Calculations on SrAu5Sb2 [Immm, No. 71] with DFT-r2SCAN yield a density of states at the Fermi level of 0.33 per eV per atom. Calculations on RaHg4 [I4/mmm] with DFT-r2SCAN yield a formation energy of -0.40 eV/atom. With r²SCAN+rVV10, we obtain for NaYSe2 [R-3m, No. 166] a number of electrons in occupied 4d states per Y atom of 1.8, a number of electrons in occupied 4p states per Se atom of 4.9 and a band center ε_4p − E_VBM of occupied Se states of -1.66 eV. Calculations on K3NaSi4 [P2_1/c, No. 14] with DFT-r2SCAN yield a theoretical minimum vertical gap between the valence and conduction bands of 1.65 eV.